β-Si3N4(0001) slab terminated by 6.0 NH2 and 6.0 NH per square nanometer of surface, C atom (bonded to 2 H, and to N of the surface) of intact adsorbed CH2, adsorbate coverage of 0.67 per nm² | r2SCAN+rVV10 (remark: at best metastable, as a reacted form is lower) | bond length C-H 1.10 Å | bond length C-N (to the surface) 1.54 Å | height above the adsorbate-free surface's top heavy atom 1.2 Å
amorphous SiO2 with 4.1 OH per nm², tetrakis(dimethylamido)hafnium adsorbed on a full inhibitor layer of acetic acid (bound by AcOH + OH* → C2H3O2* + H2O; 3.4 per nm²), 1.45 nm² cell | r2SCAN+rVV10 (remark: not checked against measurements; one patch of a glass that a learned potential made; the slab has a lower form) | molecular adsorption energy (negative if bound) -1.08 eV
the reaction CH3CH2OH* → CH3CHOH* + H* on Rh(111) | r2SCAN+rVV10//rev-vdW-DF2 (remark: the same calculation in rev-vdW-DF2 missed its lab check; the slab's lower magnetic state isn't used) | activation barrier from the adsorbed reactant 0.71 eV | energy of the transition state relative to the gas-phase reactant -0.24 eV
gaseous MoCl4Br, name: bromotetrachloromolybdenum | ωB97X-D3(BJ) | shortest Mo-Cl distance (center to ligand) 2.188 Å | longest Mo-Cl distance (center to ligand) 2.279 Å | Mo-Br distance 2.369 Å | smallest Br-Mo-Cl angle 88 degrees | largest Br-Mo-Cl angle 122 degrees | smallest Cl-Mo-Cl angle 88 degrees
near-interfacial V_O in an amorphous HfO2/InGaZn4O7 bilayer, both layers amorphous, d = 1.8 Å from interface 2 into a-HfO2, local coordination 3 × Hf, EF = EV (a-InGaZn4O7), μ ref. O2 molecule | HSE06 hybrid DFT (remark: one site in one model; the defect moves or rebonds away from this site; a lower structure may be missing; not checked against measurements) | formation energy (charge +2) -2.82 eV
aqueous-phase scission of the yttrium–oxygen bond in Y(OH)F(H2O)-OY(OH)2(H2O) (a molecular model for Y2O3) by HCl, with 3 extra waters treated explicitly, 1 mol L⁻¹ preassembled etchant, metal first coordinates the incoming group | ωB97M-V/SMD//B3LYP-D4 (remark: this method missed its lab check; includes the metal's uptake of water; the metal may hold too few waters; forms with a further bridge, which can be much lower, were left out) | electronic energy of the reactant complex relative to the separated reactants -197.2 kJ/mol | electronic energy of the first transition state relative to the separated reactants (Y-Cl forms) -187.6 kJ/mol | electronic energy of the intermediate relative to the separated reactants (with the bond whole and a new group other than water on the metal) -211.8 kJ/mol | electronic energy of the second transition state relative to the separated reactants (Y-O breaks) -170.5 kJ/mol | electronic energy of the product complex relative to the separated reactants -175.8 kJ/mol
intermediate of the gas-phase ligand exchange Ir(acac)(CO)2 + SiH2Cl2 → IrH(CO)2 + SiHCl2OC(CH3)(CHC(CH3)(O)), singlet, whose only reacting bonds are the old Ir-O and the new Ir-H, off the path; acac: acetylacetonate | PW6B95-D3(BJ)//ωB97X-D3(BJ) (remark: not checked against measurements) | enthalpy at 298 K relative to the separated reactants -37.6 kJ/mol
non-crystalline InGaZnO4, In atom (bonded to 4 O and 1 H; to 5 O without the defect; 2.00 Å from the defect) at an O vacancy holding one H (charge +1; as H on metal; the missing O was bonded to 2 In and 1 Zn; nearest metals In at 2.0 Å, In at 2.2 Å, Zn at 2.6 Å, Ga at 3.4 Å and Ga at 3.6 Å) | LAK on r2SCAN geometries (remark: such values missed their lab check, which had only other elements; a learned potential made the glass; includes a lasting rearrangement of the glass) | quadrupole coupling C_Q of ¹¹⁵In -154 MHz
Ru [P63/mmc], Pb on Ru's site | r2SCAN meta-GGA | relaxation volume (216-site supercell) 8.8 Å³ | distance from the defect atom to the nearest Ru atom 2.74 Å | Bader charge of the Pb defect atom 0.33 e
CH3NH(ads) on Si-terminated MoSi2(112), tetragonal phase | RPBE//rev-vdW-DF2 (remark: the same calculation in rev-vdW-DF2 missed its lab check) | formation energy (against CH4(g), NH3(g) and H2(g)) 0.41 eV
reaction Al(N(CH3)2)(Me-amd)* → Al(Me-amd)* + N(CH3)2* on Al-terminated RuAl(100), Me-amd: N,N'-dimethylacetamidinate | r2SCAN+rVV10//rev-vdW-DF2 (remark: the same calculation in rev-vdW-DF2 missed its lab check) | activation barrier from the adsorbed reactant 1.12 eV
reaction GaF2I(g) → GaFI(g) + F(g) | PBE0-D3(BJ)//ωB97X-D3(BJ) (remark: not checked against measurements) | bond dissociation energy at 0 K 4.90 eV
amorphous Si4O5N2, reaction Si-N + HF → Si-F + H-N of one molecule with one Si-N bond, at one 1.73 Å bond picked as typical, with the attacked Si bonded to 2 O and 2 N, and the leaving N to 3 Si at angles of 131° and 131° to the bond | r2SCAN on r2SCAN+rVV10 geometries (remark: barely checked against measurements; a learned potential made the glass; probably about 0.2 eV too low, to judge by coupled cluster on molecules; the highest of 2 saddles; the attacked bond doesn't fully break; a higher saddle may lie on the way) | transition-state energy (relative to the free gas and the empty glass) 0.91 eV | activation barrier (from the molecule's lowest state beside the bond) 1.29 eV
reaction cyclo[CH(Si)CHCHCHCH]* → (Cp)* + Si* on Co/Si-terminated CoSi(100) | optB88-vdW//rev-vdW-DF2 (remark: not checked against measurements) | reaction energy (each species adsorbed separately) -0.04 eV
the gas-phase reaction Mg(OEt)2 → MgH(OEt) + MeCHO | transition-state theory on CCSD(T)//PBE0-D3(BJ) (remark: not checked against measurements; the saddle lies below the separated products) | log10 of the high-pressure rate constant in s⁻¹ (200 °C) -2.2 | log10 of the high-pressure rate constant in s⁻¹ (300 °C) 0.6 | log10 of the high-pressure rate constant in s⁻¹ (400 °C) 2.6
the reaction CH3OH* + F* → CH3O* + HF* on Ir(111) | harmonic transition-state theory on optB88-vdW//rev-vdW-DF2 (remark: the same calculation in rev-vdW-DF2 missed its lab check on barriers; a lower minimum lies just before the saddle) | log10 of the forward rate constant in s⁻¹ (200 °C, per site at unit coverages) 12.1 | log10 of the forward rate constant in s⁻¹ (300 °C, per site at unit coverages) 12.4 | log10 of the forward rate constant in s⁻¹ (400 °C, per site at unit coverages) 12.7